compound	symmetry	system	method	remark	γ$_{surf}$ [J/m2]
lanthanum scandium oxide	P2$_1$/m	(001)-oriented surface, 12.8-Å-thick slab	r2SCAN	-	0.68
Ba$_3$LaS$_4$ (barium lanthanum sulfide)	P2/c	(110)-oriented surface, 11.1-Å-thick slab	HSE06	doubtful: it includes the strain energy of another functional's geometry	0.56
TiRhCuSn intermetallic	F$\bar{4}$3m	(110)-oriented surface, 8.8-Å-thick slab	r2SCAN	-	1.50
CrPdAs (chromium palladium arsenide)	P$\bar{6}$2m	(10$\bar{1}$0)-oriented surface, 16.8-Å-thick slab	PET-OMat-S (machine-learned potential)	-	0.89
CdHgO2	R-3m	(11-20) surface, 5.2 Å film	LDA	-	0.81
plutonium(III) chloride	P6$_3$/m	(0001)-oriented surface, 8.3-Å-thick slab	PBEsol	-	0.18
SrMgPd$_4$Sn$_2$ intermetallic	R$\bar{3}$m	(11$\bar{2}$0)-oriented surface, 6.8-Å-thick slab	HSE06	doubtful: it includes the strain energy of another functional's geometry	0.92
Au$_2$Zn$_3$ intermetallic	Fdd2	(100)-oriented surface, 9.2-Å-thick slab	HSE06	doubtful: it includes the strain energy of another functional's geometry	0.71
V$_3$Mo$_2$Rh intermetallic	P4/mmm	(110)-oriented surface, 8.6-Å-thick slab	SG4	doubtful: it includes the strain energy of another functional's geometry	2.88
LaIr$_2$B$_2$C	I4/mmm	(100)-oriented surface, 9.6-Å-thick slab	rev-vdW-DF2	doubtful: it includes the strain energy of another functional's geometry	2.28
pyrite-type ruthenium diselenide	-	(001)-oriented surface, 6.0-Å-thick slab	r2SCAN	-	1.03
LiAuS$_2$ (lithium gold sulfide)	C2/m	(100)-oriented surface, 13.4-Å-thick slab	AM05	-	0.23
MgPb$_2$Sn$_2$S$_5$ (magnesium lead tin sulfide)	R3m	(11$\bar{2}$0)-oriented surface, 4.0-Å-thick slab	r2SCAN	-	0.12
Zn$_2$TaN$_3$ (zinc tantalum nitride)	Cmc2$_1$	(100)-oriented surface, 14.6-Å-thick slab	vdW-DF-cx	doubtful: it includes the strain energy of another functional's geometry	1.22
NiAgCu$_2$ intermetallic	I4/mmm	(100)-oriented surface, 9.3-Å-thick slab	PET-OMat-S (machine-learned potential)	-	1.45
VNi5	C2/m	(110) surface, 9.4 Å film	PBEsol	-	2.94